Simulation summary

With MS2, we obtain for tetragonal ordered In0.375Ga0.625Sb [I-4m2] an energy of mixing from InSb and GaSb in the F-43m structure of 18.27 meV/atom.